Within LAK on r2SCAN geometries, InN (P63mc) with Te on 6.25% of the N sites (2.0×10²¹ cm⁻³) (periodic array of neutral dopants, at the undoped r2SCAN lattice, no spin-orbit coupling) (remark: not checked against measurements) is found to have a theoretical band gap of the undoped host of 0.349 eV. heavily P-doped γ-InSe (R3m), [P] = 5.3×10²⁰ cm⁻³ (3.12% of Se sites) (bulk layered crystal, periodic array of neutral dopants, site beside 3 In (in its layer's lower half, along z), at the undoped r2SCAN+rVV10 lattice, site symmetry 3m, no spin-orbit coupling) was studied in HSE06 on r2SCAN+rVV10 geometries (remark: not checked against measurements), where its theoretical band gap of the undoped host equals 1.118 eV.